Calculated properties

Ti$_{6}$C$_{2}$N (space group No. 136), (100) face, 5.0 Å slab by DFT-r2SCAN -> near-Fermi-level density of states (DOS, window half-width ≈ 0.2 eV) 0.959 states/eV per atom
Y4S3O4 (space group Amm2), N substituting for O (site 2 of 3), 1 in 12 by DFT-HSE06 -> calculated largest spacing between adjacent energy levels near the Fermi level 2.597 eV, calculated energy gap between occupied and unoccupied states 0.061 eV, net spin magnetisation per cell 1 μ_B, maximum atom-resolved spin moment 0.720 μ_B
AgHS (space group No. 39), P$_{\mathrm{S}}$ center, 1 in every 8 substituted by DFT (LDA) (remark: doubtful) -> net spin magnetisation per cell 0.294 μ_B, maximum atom-resolved spin moment 0.071 μ_B
Ba$_{2}$CN$_{2}$Br$_{2}$ (space group No. 12) by PET-OMat-S (machine-learned potential) -> bulk modulus K 30 GPa